| Formula | Symmetry | Theory | Remark | Energy relative to the P41212 phase [meV/atom] |
|---|---|---|---|---|
| beta-quartz GeO2 | P6222 | DFT (PBEsol) | doubtful | 62.09 |
| stishovite (silicon(IV) oxide) | P42/mnm, #136 | DFT (PBE) | - | 47.98 |
| SnF2 | Fm-3m | WC | doubtful: it includes the strain energy of another functional's geometry | 62.55 |
| tetragonal carbon dioxide | P42/mnm, #136 | DFT (PBE) | - | 945.4 |